First-principles data

bare Mo(110), N atom (bonded to 2 C and Si, and to Mo of the surface) of intact adsorbed SiMe3(NMe2), coverage 0.89 per nm² by RPBE ΔSCF on r2SCAN+rVV10 geometries (remark: its lab check passed, but had no case like this; at best metastable, as a reacted form is lower) => N 1s binding energy (referenced to the Fermi level, calibrated to one measured line) 399.66 eV
non-crystalline Si3N4 with 4.3 surface NH2 and 4.3 surface NH per square nanometer, reaction [C2H4S2]H* + MoO2Cl2 → [C2H4S2]MoO2Cl* + HCl at a full inhibitor layer of 1,2-ethanedithiol (bound by ethanedithiol + NH2* → C2H5S2* + NH3; 3.4 per nm²), 1.16 nm² cell, gas at 10 Pa by transition-state theory on r2SCAN+rVV10 (remark: not checked against measurements; its edge-sharing tetrahedra may be unusually reactive; one patch of a glass that a learned potential made; the reference layer relaxed to a lower form; the slab has a lower form; with estimated vibrations) => log10 of the site-normalised net rate (s⁻¹) at 250 °C, parallel reactions not considered -2.8, log10 of the site-normalised net rate (s⁻¹) at 400 °C, parallel reactions not considered -2.3, log10 of the site-normalised net rate (s⁻¹) at 550 °C, parallel reactions not considered -2.0
Ta3AlC2 MAX phase, r2SCAN structure by LAK + Boltzmann transport with a constant mean free path (remark: the same calculation in r2SCAN missed its lab check) => apparent carrier conc. n_Hall at 295 K (from magnitude of avg. RH) 0.555 ×10²² cm⁻³, 295 K Hall mobility per nm of MFP 1.28 cm² V⁻¹ s⁻¹
O vacancy–F complex near the amorphous Al2O3/bixbyite In2O3(001) interface, 4.7 Å into the bixbyite In2O3 from interface 1 by HISS (remark: one site in one model; shallow levels aren't counted) => stable defect charge q over the entire band gap of bixbyite-type In2O3 1 e